Calculated properties

Task: estimate the DFT-PBEsol result for Te substituting for P (TeP) in Ga<sub>4</sub>PAsSb<sub>2</sub> (I-4) (1 out of 4) (remark: doubtful).
Answer: substitution energy 0.87 eV

Task: estimate the rev-vdW-DF2+SOC result for a 2D sheet of VS<sub>2</sub> (vanadium disulfide) (Cmce) (1-layer).
Answer: magnetic moment 0.29 μ_B/atom

Task: estimate the DFT (r2SCAN) result for Ti<sub>2</sub>Nb<sub>2</sub>MoNi (P4mm).
Answer: cell volume per atom 15.8 Å^3/atom

Task: estimate the hybrid DFT (HSE06) result for the (100) surface plane of ordered Mg<sub>0.75</sub>Zn<sub>0.25</sub>O (P4/nmm) (slab thickness = 7.5 Å).
Answer: mean nearest-neighbour (NN) spacing 2.035 Å, slab thickness d between the centres of the outermost atoms 5.947 Å and minimum nearest-neighbour distance 1.985 Å

Q: What does DFT (r2SCAN) give for a neutral Ir vacancy defect (Va<sub>Ir</sub>) in V<sub>2</sub>Ru<sub>5</sub>Ir (Amm2) (32-atom supercell)?
A: The DOS near E<sub>F</sub> (about ±0.4 eV) is 1.050 states/eV per atom.

Q: What does DFT-PBEsol give for a neutral O vacancy defect (VO) in MnO<sub>2</sub> (manganese dioxide) (Pnnm) (24-atom supercell)?
A: The DOS near E<sub>F</sub> (about ±0.4 eV) is 0.331 states/eV per atom, the spin polarisation near the Fermi level is -2.17 %, the total spin moment per cell is 0.163 μ_B and the maximum site-projected spin moment is 2.749 μ_B.

Task: estimate the DFT (LDA) result for the (010) surface plane of ordered Zr<sub>0.4</sub>Ti<sub>0.6</sub>N (Immm) (slab thickness = 4.4 Å).
Answer: calculated VBM–CBM gap 0.00 eV

Task: estimate the DFT (r2SCAN) result for Mg substituting for Ta (MgTa) in L12 TaCo<sub>3</sub> (Pm-3m) (1 out of 8).
Answer: DOS near E<sub>F</sub> (about ±0.4 eV) 0.959 states/eV per atom

Task: estimate the hybrid DFT (HSE06) result for the (10-10) surface plane of Y<sub>2</sub>RuIn<sub>3</sub> (P6<sub>3</sub>/mmc) (slab thickness = 15.0 Å).
Answer: DOS near E<sub>F</sub> (about ±0.2 eV) 0.499 states/eV per atom

Task: estimate the SOGGA result for the (001) surface plane of Sc<sub>2</sub>Zr<sub>2</sub>N<sub>3</sub> (C2/m) (slab thickness = 16.3 Å).
Answer: vacuum work function 3.39 eV

Q: What does DFT (LDA) give for Ga substituting for Ge (GaGe) (next to 2 Ni and 1 Pt) in Zr<sub>2</sub>PtNiGe<sub>4</sub> (Pm) (1 out of 16) (remark: doubtful: it includes the strain energy of another functional's geometry)?
A: The substitution energy is -0.13 eV.

Task: estimate the Stillinger-Weber (force field) result for Zn<sub>4</sub>SeTe<sub>2</sub>S (P1).
Answer: cell volume per atom 24.9 Å^3/atom

Task: estimate the DFT (r2SCAN) result for B substituting for C (BC) in CN (Pnnm) (1 out of 16).
Answer: calculated maximum gap around the Fermi energy 3.626 eV and calculated energy gap between occupied and unoccupied states 0.000 eV

Q: What does r²SCAN+D3(BJ) give for NiTa<sub>2</sub>Se<sub>6</sub> (C2/m)?
A: The average layer spacing d<sub>avg</sub> is 6.226 Å.

Q: What does MS0 give for Cl substituting for S (ClS) (site 4 of 4) in Cd<sub>5</sub>ZnS<sub>6</sub> (R3) (1 out of 12)?
A: The calculated maximum gap around the Fermi energy is 1.558 eV and the calculated energy gap between occupied and unoccupied states is 0.000 eV.

Q: What does DFT-PBEsol give for the (010) surface of Y3CoTe (P21/m) (3.9 Å film)?
A: The surface energy per unit area is 1.15 J/m^2.

Q: What does WC give for Pb substituting for Ru (PbRu) in RuAl<sub>2</sub> (I4/mmm) (1 out of 16) (remark: doubtful: it includes the strain energy of another functional's geometry)?
A: The substitution energy is 5.03 eV.

Q: What does DFT (r2SCAN) give for the (11-20) surface plane of ordered Hg<sub>0.5</sub>Zn<sub>0.5</sub>O (R-3m) (slab thickness = 6.4 Å)?
A: The mean nearest-neighbour (NN) spacing is 1.947 Å, the slab thickness d between the centres of the outermost atoms is 5.175 Å and the minimum nearest-neighbour distance is 1.933 Å.

Task: estimate the DFT-PBEsol result for the (001) surface plane of RbSmC<sub>2</sub>O<sub>6</sub> (C2/c) (slab thickness = 10.0 Å).
Answer: mean nearest-neighbour (NN) spacing 1.545 Å, slab thickness d between the centres of the outermost atoms 8.597 Å and minimum nearest-neighbour distance 1.270 Å

Q: What does hybrid DFT (HSE06) give for the (110) surface of RhPd4Ni4 (I4/mmm) (11.2 Å film)?
A: The calculated VBM–CBM gap is 0.00 eV.

Task: estimate the HSE06+SOC result for Zn substituting for Tl (ZnTl) (9-fold site) in GdTl<sub>9</sub>Te<sub>6</sub> (I4/m) (1 out of 18).
Answer: calculated maximum gap around the Fermi energy 0.248 eV

Task: estimate the DFT-PBEsol result for a neutral Ni antisite on the Co site (NiCo) (site 1 of 3) in Co<sub>5</sub>Ni<sub>2</sub>Ga (Amm2) (32-atom supercell).
Answer: DOS near E<sub>F</sub> (about ±0.4 eV) 1.071 states/eV per atom, spin polarisation near the Fermi level -55.44 %, total spin moment per cell 32.66 μ_B and maximum site-projected spin moment 1.691 μ_B

Task: estimate the DFT (r2SCAN) result for Nb<sub>10</sub>Mo (C2/m).
Answer: length of lattice vector a 13.47 Å, unit-cell parameter b 4.644 Å, lattice parameter c 7.194 Å, density ρ 8.715 g/cc, mean nearest-neighbour (NN) spacing 2.801 Å and β (conventional cell) 119.8 deg

Q: What does r²SCAN+SOC give for the (10-10) surface plane of La<sub>2</sub>Zn<sub>6</sub>Ge<sub>3</sub> (P-62m) (slab thickness = 6.6 Å) (remark: doubtful: it includes the strain energy of another functional's geometry)?
A: The surface energy per unit area is 1.05 J/m^2.

Q: What does PET-OMat-S (machine-learned potential) give for AgZnGaTe<sub>3</sub> (P1)?
A: The cell volume per atom is 31.1 Å^3/atom.

Q: What does MACE-MPA-0 (machine-learned potential) give for Ti substituting for Co (TiCo) in CoSn<sub>2</sub> (cobalt distannide) (I4/mcm) (1 out of 8)?
A: The substitution energy is -0.32 eV.

Q: What does DFT-PBEsol give for the (001) surface plane of SrCuO<sub>4</sub> (P-1) (slab thickness = 6.1 Å)?
A: The vacuum work function is 4.92 eV.

Q: What does MVS give for Mg<sub>2</sub>B (P-3m1)?
A: The DOS near E<sub>F</sub> (about ±0.4 eV) is 0.228 states/eV per atom.

Task: estimate the PET-MAD-S 1.6+D3(BJ) (machine-learned potential) result for MgHgZn<sub>2</sub>Te<sub>3</sub>Se (P1).
Answer: cell volume per atom 29.2 Å^3/atom

Task: estimate the hybrid DFT (HSE06) result for a neutral As antisite on the P site (AsP) (site 2 of 4) in In<sub>5</sub>GaP<sub>4</sub>As<sub>2</sub> (P3m1) (36-atom supercell).
Answer: calculated maximum gap around the Fermi energy 0.952 eV and calculated energy gap between occupied and unoccupied states 0.952 eV

Q: What does r²SCAN+rVV10 give for a neutral Ni self-interstitial (Ni<sub>i</sub>) in La<sub>2</sub>Ni<sub>3</sub>Zn<sub>5</sub> (P-4m2) (30-atom supercell, referenced to the pure elements)?
A: The formation energy E<sub>f</sub> is 0.25 eV.

Task: estimate the HSE03 result for Nb<sub>3</sub>Ge<sub>2</sub> (P4/mbm).
Answer: DOS near E<sub>F</sub> (about ±0.2 eV) 0.493 states/eV per atom